Calculated properties

* Σ5 (310)[001] symmetric tilt boundary in fcc Cu containing interstitial O, GB coverage: 1 O/(0.20 nm²), loading: tension along the GB normal, T: 0 K, lateral lattice: fixed, bicrystal: 40 sites, min. width: 3.6 Å, GB spacing: 12 Å: RPBE (remark: not checked against measurements) change in ideal tensile strength relative to the clean grain boundary -32.7 %